DFT results

DFT (r2SCAN) predicts that the Zn_Cd defect in zinc blende CdTe (charge 0, atom: Cd with 4 Te at 2.84 to 2.85 Å, 4.6 Å from the defect) has a ground-state Bader charge of Cd of 0.61 e and a change in Cd Bader charge relative to the perfect crystal of 0.00 e.
PBEsol (partly with r2SCAN force constants) + T-matrix and Boltzmann transport gives the Mn_In defect in cubic In2O3 (C2-symmetric In site, charge +1, 3 unpaired electrons, no free-carrier scattering, 1e20 defects/cm³) (remark: the same calculation in r2SCAN missed its lab check on dopants that give free carriers; leaves out scattering by the defect's spin or reorientation) an average phonon-defect relaxation rate 1/τ at 0.5 THz, mass mismatch only of 0.0046 ns⁻¹, an average phonon-defect relaxation rate 1/τ at 1 THz, mass mismatch only of 0.070 ns⁻¹, an average phonon-defect relaxation rate 1/τ at 1.5 THz, mass mismatch only of 0.35 ns⁻¹, an average phonon-defect relaxation rate 1/τ at 2 THz, mass mismatch only of 1.1 ns⁻¹, an average phonon-defect relaxation rate 1/τ at 3 THz, mass mismatch only of 5.9 ns⁻¹ and an average phonon-defect relaxation rate 1/τ at 4 THz, mass mismatch only of 22 ns⁻¹.